Relaxed structures from a DFT study of the gas-phase protolysis Ta(CH3)2Cl2F + HF → Ta(CH3)Cl2F2 + CH4

They can include metastable forms and fragments. Learned potentials proposed many of the starting structures.

A free molecule (2 C, 2 Cl, 1 F, 6 H and 1 Ta atoms, singlet), relaxed in ωB97X-D3(BJ):
12
pbc="F F F"
Ta -0.102 0.657 0.226
C 1.292 0.211 -1.324
H 2.318 0.524 -1.085
H 1.286 -0.891 -1.429
H 0.967 0.651 -2.279
C -1.233 -0.979 0.996
H -2.293 -0.884 0.716
H -0.823 -1.885 0.509
H -1.131 -1.101 2.084
Cl -0.445 2.802 0.949
Cl 1.56 0.143 1.77
F -1.397 0.751 -1.133

A free molecule (1 C, 2 Cl, 2 F, 3 H and 1 Ta atoms, singlet), relaxed in ωB97X-D3(BJ):
9
pbc="F F F"
Ta -0.265 -0.721 -0.391
C 0.339 1.062 0.583
H 0.116 1.938 -0.044
H 1.438 0.984 0.687
H -0.109 1.163 1.581
Cl 1.341 -2.333 -0.634
Cl -2.434 -0.787 -1.093
F -0.72 -1.401 1.3
F 0.294 0.095 -1.99
